First-principles data

## Hf-Rh-Pt-In compound HfRhPtIn in I-4m2
DFT (PBEsol) results
density of states within about 0.2 eV of the Fermi level: 0.324 states/eV per atom
mean Fermi velocity: 2.929 10⁵ m/s
shear modulus (Hill average): 66.24 GPa
Young's modulus (Hill average): 178.3 GPa
elastic constant C11: 232.6 GPa
elastic constant C12: 160.1 GPa

## RuSeTe in P21/c
MGGAC results
electron effective mass: 0.58 m_e

## MnOF2 in P21/c
r2SCAN meta-GGA results
magnetic moment: 1.00 μB/atom

## CdMg2O3 (cadmium magnesium oxide) in Cmc21
DFT (PBEsol) results
density: 4.446 g/cm³
mean distance to the nearest neighbour: 2.008 Å
lattice constant a: 3.398 Å
lattice constant b: 18.18 Å
lattice constant c: 5.055 Å
mean distance from Mg to its 4 nearest neighbours: 1.984 Å